Calculated properties

formula  symmetry  system  functional  remark  E_surf [J m-2]
Y4Ti3SnO14  R-3m  (10-17) surface  r2SCAN meta-GGA  -  1.28
Ta3Ru4Cu  Pmmm, orthorhombic  (112) surface  r2SCAN meta-GGA  -  2.55
CaMgPt2P2  Pmc2_1, orthorhombic  (111) surface  r2SCAN meta-GGA  -  1.11
ScIr3B2  P6/mmm, hexagonal  (20-21) surface  r2SCAN meta-GGA  perhaps lowered by a distortion  1.96